Simulation summary

## ordered Hf0.5Zr0.5O2 (Pc, no. 7), nitrogen–tungsten complex (N_O–W_Hf), an ordered alloy, in its lowest form at each charge
HSE06 hybrid DFT results
remark: the supercell may bias an open shell's anisotropy; it may have changed its form; not checked against measurements
defect level E(+1/0) − Ev, (001) biaxial strain of +2%: 3.660 eV